Crystal; Space group; Method; Remark; Result
tetragonal ordered Cd₀.₅Zn₀.₅SiAs₂; I4̄, No. 82; r²SCAN+rVV10; -; "largest principal effective mass of holes 0.47 m₀; vertical energy spacing from the valence band edge to the next band below 0.11 eV; minimum energy separation to the next conduction band for states near the CBM 0.09 eV; minimum energy spacing between the highest and second-highest valence bands near the band edge 0.04 eV; max(⟨me*⟩, ⟨mh*⟩) 0.42 m₀"
orthorhombic LaNiIrAl₅; Imm2, No. 44; r2SCAN; -; V/N 17.8 Å3/atom
monoclinic HgTe₂O₅; P2₁, No. 4; r²SCAN+rVV10; -; V/N 15.7 Å3/atom
YbRu2Si2; I4/mmm; PBEsol; -; "volumetric mass density 8.82 g/cm3; electronic DOS g(EF) 0.94 per eV per atom"
tetragonal ScOCl; P4/nmm, No. 129; r²SCAN+rVV10, harmonic; -; "frequency of the lowest-lying optic mode at the Brillouin-zone centre (r²SCAN, imaginary taken as negative) 65 cm⁻¹; r2SCAN wavenumber of the highest optical mode at Γ excluding the non-analytical term 630 cm⁻¹; r2SCAN minimum phonon frequency ω_min over cell-doubling modes (< 0 if imaginary) 30 cm⁻¹; r2SCAN most negative phonon frequency (0 if no imaginary modes) 0 cm⁻¹; maximum phonon wavenumber at the r2SCAN level 714 cm⁻¹; ⟨ωph⟩ (r2SCAN) 302 cm⁻¹"
Dy2Sc2S5; C2/m; r2SCAN; 4f levels left out; theoretical energy gap 0.00 eV
PtSnS; Pca21; r2SCAN; -; "largest principal effective mass of holes 0.76 m₀; vertical energy spacing from the valence band edge to the next band below 0.71 eV; minimum energy separation to the next conduction band for states near the CBM 0.26 eV; minimum energy spacing between the highest and second-highest valence bands near the band edge 0.18 eV; max(⟨me*⟩, ⟨mh*⟩) 0.50 m₀"
monoclinic ordered K₀.₅Na₀.₅IO₃; P2₁, No. 4; DD-r²SCANH with spin-orbit coupling; -; theoretical energy gap 6.46 eV